Computed values

## ε-Ti2N (P4_2/mnm), neutral Ti monovacancy, Ti-rich growth conditions
DFT-r2SCAN results
unrelaxed defect formation energy: 4.19 eV
change in net magnetic moment: 0.0 μ_B